With PET-OMAD-S (machine-learned potential), we obtain for Cd2MgS3 (Imm2) a mean lattice thermal conductivity at 300 K of 8.848 W/(m K) and a mean lattice thermal conductivity at 300 K with a single isotope of each element of 9.118 W/(m K).